First-principles data

optB88-vdW gives Mo3InO9 (space group P6mm) a magnetic moment per atom of 0.1 μB/atom.